DFT results

Within TPSS, Yb4H4Br3Cl [I4mm] (remark: doubtful: it includes the strain energy of another functional's geometry) is found to have an excess enthalpy over a mechanical mixture of P4/nmm YbHCl and P4/nmm YbHBr of 4.554 meV per atom.